Calculated properties

## Na<sub>4</sub>IrO<sub>4</sub> [I4/m, tetragonal]
r2SCAN results
magnetization M: 0.1 Bohr magnetons per atom

## SrV<sub>2</sub>P<sub>4</sub>O<sub>14</sub> [P-1, triclinic], uniaxial [010] strain of +1.5%
PBEsol+U results
magnetization M: 0.2 Bohr magnetons per atom

## MnPtNi<sub>6</sub> [Fm-3m, cubic], +1.5% [001] uniaxial strain, lateral dimensions fixed
PBEsol results
magnetization M: 0.9 Bohr magnetons per atom

## LaFeSe<sub>3</sub> [Pm-3m, cubic]
LDA results
magnetization M: 0.5 Bohr magnetons per atom

## Fe<sub>2</sub>Co<sub>3</sub>Ni<sub>3</sub> [Pmc2<sub>1</sub>, orthorhombic], [001]–[010] shear strain: +5.4%
LDA results
magnetization M: 1.4 Bohr magnetons per atom

## La<sub>2</sub>NiIn<sub>8</sub> [P4/mmm, tetragonal]
PBE results
magnetization M: 0.0 Bohr magnetons per atom

## Al2Mn [Fm-3m]
vdW-DF-cx results
magnetization M: 0.9 Bohr magnetons per atom

## FeCo<sub>2</sub>Ni<sub>3</sub> [P2/m, monoclinic], under biaxial strain of +0.5% in the (001) plane
LDA results
magnetization M: 1.2 Bohr magnetons per atom

## Fe4As2O9 [P21/c]
r2SCAN results
magnetization M: 0.0 Bohr magnetons per atom

## CuNi<sub>2</sub>O<sub>4</sub> [Fd-3m, cubic], under biaxial strain of +0.8% in the (001) plane
PBEsol results
magnetization M: 0.1 Bohr magnetons per atom

## NaBa<sub>2</sub>Fe<sub>3</sub>O<sub>6</sub> [Fmmm, orthorhombic]
r2SCAN results
magnetization M: 0.0 Bohr magnetons per atom

## FeNi<sub>3</sub> [Pmmm, orthorhombic]
LDA results
magnetization M: 1.1 Bohr magnetons per atom
lab value: Fe0.25Ni0.75 (Pm-3m): saturation moment per atom = 1.22 μB (single crystal, 300 K, atomically ordered, volume magnetization)

## MnCoNi<sub>6</sub> [P4/mmm, tetragonal], uniaxial [001] strain of -1.5%
WC results
magnetization M: 1.1 Bohr magnetons per atom

## CaCu<sub>3</sub>Mn<sub>4</sub>O<sub>12</sub> [Im-3, cubic]
r2SCAN results
magnetization M: 0.8 Bohr magnetons per atom

## Ba<sub>2</sub>SrIrO<sub>6</sub> [Fm-3m, cubic]
r2SCAN results
remark: not the ground state
magnetization M: 0.0 Bohr magnetons per atom

## NiFe<sub>2</sub>C<sub>2</sub> [Pnnm, orthorhombic]
PBE results
magnetization M: 0.6 Bohr magnetons per atom

## EuPd<sub>2</sub>As<sub>2</sub> [P4/mmm, tetragonal]
LDA results
magnetization M: 1.4 Bohr magnetons per atom

## SrBaDySbO6 [F-43m]
r2SCAN+D3(BJ) results
magnetization M: 0.5 Bohr magnetons per atom

## Li<sub>2</sub>CrF<sub>6</sub> [P4<sub>2</sub>/mnm, tetragonal], uniaxial [001] strain of -0.5%
PBEsol results
magnetization M: 0.2 Bohr magnetons per atom

## TaCo<sub>2</sub> [I4/mmm, tetragonal], under an applied pressure of 9 GPa
PBEsol results
magnetization M: 0.5 Bohr magnetons per atom

## H<sub>4</sub>MnO<sub>2</sub>BrCl [Cm, monoclinic], uniaxial [010] strain of +1%
PBE results
magnetization M: 0.6 Bohr magnetons per atom

## Mn<sub>2</sub>ZnTe<sub>3</sub> [P-3m1, trigonal], uniaxial [0001] strain of -0.5%
PBE results
magnetization M: 1.4 Bohr magnetons per atom

## Mn<sub>2</sub>P [P-62m, hexagonal]
PBE results
magnetization M: 1.2 Bohr magnetons per atom

## fcc Ni, ferromagnetic
PBE results
magnetization M: 0.7 Bohr magnetons per atom
lab value: Ni (Fm-3m): saturation moment per atom = 0.6 μB (bulk value)

## Pb<sub>2</sub>CoCdO<sub>4</sub> [P4/mmm, tetragonal]
r2SCAN results
magnetization M: 0.2 Bohr magnetons per atom

## InVTe<sub>3</sub> [P3m1, trigonal], under biaxial strain of -2% in the (0001) plane
LDA results
magnetization M: 0.4 Bohr magnetons per atom

## HfTiV<sub>2</sub>O<sub>8</sub> [C222, orthorhombic], under biaxial strain of -0.5% in the (010) plane
PBEsol results
magnetization M: 0.2 Bohr magnetons per atom

## Fe<sub>3</sub>CoPt<sub>3</sub>Ni<sub>5</sub> [Pmm2, orthorhombic], +3% equibiaxial strain in (001), other strain components zero
PW91 results
magnetization M: 1.2 Bohr magnetons per atom

## Eu4Rh3Ga16 [P4/mmm]
PBE+U results
magnetization M: 0.0 Bohr magnetons per atom

## CrMnO4 [Cmmm]
PBE results
magnetization M: 0.2 Bohr magnetons per atom
lab value: Mn0.5Cr0.5O2 (alloy, orthorhombically distorted rutile, CaCl2 type, Pnnm): saturation moment per atom = 0.107 μB

## AgCuCoSn [F-43m, cubic]
PBEsol results
magnetization M: 0.2 Bohr magnetons per atom

## NiFe [R-3m, rhombohedral], uniaxial [0001] strain of -1%
PBEsol results
magnetization M: 1.6 Bohr magnetons per atom
lab value: unstrained Fe0.5Ni0.5 (alloy, Fm-3m): saturation moment per atom = 1.56 μB (single crystal, 300 K, disordered, volume magnetization)